DFT results

Crystal & Symmetry & Case & Method & Remark & Result \\
\hline
Ti2NiAl3 & P63/mmc & - & HISS & - & calculated band-gap energy 0.00 eV \\
tetragonal V₇Ir & No. 139 & - & GAM & - & N(E) within ~0.4 eV of EF 1.036 states/eV per atom \\
macedonite (lead(II) titanate) & - & substitutional platinum on the titanium site, 1 in 6 & DFT (LDA) & doubtful: it includes the strain energy of another functional's geometry & substitution energy E_sub 8.11 eV \\
orthorhombic CrIr₃ & No. 59 & - & DFT-HSE06 & - & calculated band-gap energy 0.00 eV \\